Simulation summary

[r²SCAN + a Boltzmann size-effect model] Cu2Sb (P4/nmm), (101) top surface, current along [010], single crystal with fully diffuse surfaces (remark: not checked against measurements; its bulk resistivity comes from a calculation that missed its lab check): thin-film resistivity at 295 K and 5 nm thickness = 19.2 micro-ohm cm, thin-film resistivity at 295 K and 10 nm thickness = 14.0 micro-ohm cm, thin-film resistivity at 295 K and 20 nm thickness = 11.2 micro-ohm cm
[r²SCAN + spin-orbit coupling + a Boltzmann size-effect model] trigonal Ni2In3 (P-3m1), orientation-averaged, single crystal, diffuse surface scattering (p = 0) (remark: not checked against measurements; its bulk resistivity comes from a calculation that missed its lab check): thin-film resistivity at 295 K and 5 nm thickness = 21.5 micro-ohm cm, thin-film resistivity at 295 K and 10 nm thickness = 15.0 micro-ohm cm, thin-film resistivity at 295 K and 20 nm thickness = 11.4 micro-ohm cm, thin-film resistivity at 295 K and 50 nm thickness = 8.99 micro-ohm cm
[r²SCAN + spin-orbit coupling + a Boltzmann size-effect model] Ni3Sn-type MoRh3, orientation-averaged, single crystal, diffuse surface scattering (p = 0) (remark: not checked against measurements; its bulk resistivity comes from a calculation that missed its lab check): thin-film resistivity at 295 K and 5 nm thickness = 30.9 micro-ohm cm, thin-film resistivity at 295 K and 10 nm thickness = 25.7 micro-ohm cm, thin-film resistivity at 295 K and 20 nm thickness = 23.0 micro-ohm cm, thin-film resistivity at 295 K and 50 nm thickness = 21.4 micro-ohm cm
[r²SCAN + a Boltzmann size-effect model] SrCu2Ga (R-3m), (10-10) top surface, current along [-12-10], single crystal with fully diffuse surfaces (remark: not checked against measurements; its bulk resistivity comes from a calculation that missed its lab check): thin-film resistivity at 295 K and 5 nm thickness = 21.0 micro-ohm cm, thin-film resistivity at 295 K and 10 nm thickness = 15.5 micro-ohm cm, thin-film resistivity at 295 K and 20 nm thickness = 12.6 micro-ohm cm
[r²SCAN + spin-orbit coupling + a Boltzmann size-effect model] delta-AuSn, orientation-averaged, single crystal, diffuse surface scattering (p = 0) (remark: not checked against measurements; its bulk resistivity comes from a calculation that missed its lab check): thin-film resistivity at 295 K and 5 nm thickness = 24.1 micro-ohm cm, thin-film resistivity at 295 K and 10 nm thickness = 18.6 micro-ohm cm, thin-film resistivity at 295 K and 20 nm thickness = 15.7 micro-ohm cm, thin-film resistivity at 295 K and 50 nm thickness = 14.0 micro-ohm cm
[RPBE + a Boltzmann size-effect model] FeB-type HfSi, orientation-averaged, single crystal, diffuse surface scattering (p = 0) (remark: not checked against measurements; its bulk resistivity comes from a calculation that missed its lab check): thin-film resistivity at 295 K and 5 nm thickness = 49.2 micro-ohm cm, thin-film resistivity at 295 K and 10 nm thickness = 35.5 micro-ohm cm, thin-film resistivity at 295 K and 20 nm thickness = 27.9 micro-ohm cm, thin-film resistivity at 295 K and 50 nm thickness = 23.2 micro-ohm cm
[r²SCAN + a Boltzmann size-effect model] B2 ScPd, single-crystalline, (110) top surface, I ∥ [001], specularity parameter p = 0 at all surfaces (remark: not checked against measurements; its bulk resistivity comes from a calculation that missed its lab check): thin-film resistivity at 295 K and 5 nm thickness = 15.5 micro-ohm cm, thin-film resistivity at 295 K and 10 nm thickness = 12.9 micro-ohm cm, thin-film resistivity at 295 K and 20 nm thickness = 11.5 micro-ohm cm
[r²SCAN + spin-orbit coupling + a Boltzmann size-effect model] L12 NbRu3 (Pm-3m), orientation-averaged, single crystal, diffuse surface scattering (p = 0) (remark: not checked against measurements; its bulk resistivity comes from a calculation that missed its lab check): thin-film resistivity at 295 K and 5 nm thickness = 18.6 micro-ohm cm, thin-film resistivity at 295 K and 10 nm thickness = 15.9 micro-ohm cm, thin-film resistivity at 295 K and 20 nm thickness = 14.5 micro-ohm cm, thin-film resistivity at 295 K and 50 nm thickness = 13.7 micro-ohm cm
[RPBE + a Boltzmann size-effect model] L12 Al3Zr, orientation-averaged, single crystal, diffuse surface scattering (p = 0) (remark: not checked against measurements; its bulk resistivity comes from a calculation that missed its lab check): thin-film resistivity at 295 K and 5 nm thickness = 19.4 micro-ohm cm, thin-film resistivity at 295 K and 10 nm thickness = 14.9 micro-ohm cm, thin-film resistivity at 295 K and 20 nm thickness = 12.6 micro-ohm cm, thin-film resistivity at 295 K and 50 nm thickness = 11.2 micro-ohm cm
[PBEsol + a Boltzmann size-effect model] hexagonal AlB2 (P6/mmm), orientation-averaged, single crystal, diffuse surface scattering (p = 0) (remark: not checked against measurements; its bulk resistivity comes from a calculation that missed its lab check): thin-film resistivity at 295 K and 5 nm thickness = 11.8 micro-ohm cm, thin-film resistivity at 295 K and 10 nm thickness = 8.04 micro-ohm cm, thin-film resistivity at 295 K and 20 nm thickness = 5.87 micro-ohm cm, thin-film resistivity at 295 K and 50 nm thickness = 4.44 micro-ohm cm
[PBEsol + a Boltzmann size-effect model] tetragonal Mo3B2 (P4/mbm), orientation-averaged, single crystal, diffuse surface scattering (p = 0) (remark: not checked against measurements; its bulk resistivity comes from a calculation that missed its lab check): thin-film resistivity at 295 K and 5 nm thickness = 30.1 micro-ohm cm, thin-film resistivity at 295 K and 10 nm thickness = 25.4 micro-ohm cm, thin-film resistivity at 295 K and 20 nm thickness = 23.1 micro-ohm cm, thin-film resistivity at 295 K and 50 nm thickness = 21.8 micro-ohm cm
[r²SCAN + a Boltzmann size-effect model] LaCu2 (P6/mmm), (10-10) top surface, current along [0001], single crystal with fully diffuse surfaces (remark: not checked against measurements; its bulk resistivity comes from a calculation that missed its lab check): thin-film resistivity at 295 K and 5 nm thickness = 38.0 micro-ohm cm, thin-film resistivity at 295 K and 10 nm thickness = 32.7 micro-ohm cm, thin-film resistivity at 295 K and 20 nm thickness = 29.8 micro-ohm cm
[r²SCAN + a Boltzmann size-effect model] AlB2-type ScB2 (P6/mmm), (11-20) top surface, current in that plane and perpendicular to [0001], single crystal with fully diffuse surfaces (remark: not checked against measurements; its bulk resistivity comes from a calculation that missed its lab check): thin-film resistivity at 295 K and 5 nm thickness = 17.3 micro-ohm cm, thin-film resistivity at 295 K and 10 nm thickness = 13.0 micro-ohm cm, thin-film resistivity at 295 K and 20 nm thickness = 10.6 micro-ohm cm
[r²SCAN + a Boltzmann size-effect model] orthorhombic Ti3B4 (Immm), (001) surface orientation, in-plane transport direction orthogonal to [100], no grain boundaries, purely diffuse surface scattering (remark: not checked against measurements; its bulk resistivity comes from a calculation that missed its lab check): thin-film resistivity at 295 K and 5 nm thickness = 33.2 micro-ohm cm, thin-film resistivity at 295 K and 10 nm thickness = 25.3 micro-ohm cm, thin-film resistivity at 295 K and 20 nm thickness = 20.9 micro-ohm cm
[r²SCAN + a Boltzmann size-effect model] cubic Li2RhAl (F-43m), (001) surface orientation, in-plane transport direction orthogonal to [110], no grain boundaries, purely diffuse surface scattering (remark: not checked against measurements; its bulk resistivity comes from a calculation that missed its lab check): thin-film resistivity at 295 K and 5 nm thickness = 17.8 micro-ohm cm, thin-film resistivity at 295 K and 10 nm thickness = 12.8 micro-ohm cm, thin-film resistivity at 295 K and 20 nm thickness = 10.0 micro-ohm cm
[PBEsol + a Boltzmann size-effect model] beta-LiPb, single-crystalline, (111) top surface, I ∥ [10-1], specularity parameter p = 0 at all surfaces (remark: not checked against measurements; its bulk resistivity comes from a calculation that missed its lab check; the phonons aren't converged; the lattice has imaginary phonons at 295 K in one or more functionals): thin-film resistivity at 295 K and 5 nm thickness = 25.7 micro-ohm cm, thin-film resistivity at 295 K and 10 nm thickness = 18.6 micro-ohm cm, thin-film resistivity at 295 K and 20 nm thickness = 15.3 micro-ohm cm